DFT results

compound	symmetry	theory	result
ZnSiTeO6	P312	r²SCAN	magnetic moment 0.00 μ_B/atom
LiRhAl2	Cmme	GGA-PBEsol	heat of formation -0.64 eV/atom